- O(2×1)/Mo(110) with threefold-hollow adsorption at θ_O = 0.5, C atom (in C2H6N; bonded to 3 H and N; one of 2 alike) of reacted HfCp(NMe2)3 (split into C9H17HfN2 (on Mo and O) and C2H6N (on Mo)), θ = 0.89 nm⁻²: r2SCAN on r2SCAN+rVV10 geometries (remark: other products may be lower) Bader effective charge of carbon in the ground state 0.28 e, net Bader charge of the core-ionized carbon atom, core-hole charge included -0.78 e, number of electrons gained by the adsorbate on core-hole formation from Bader analysis, which overestimates the charge transfer 0.52, initial-state C 1s CLS range over like atoms (max − min) 0.19 eV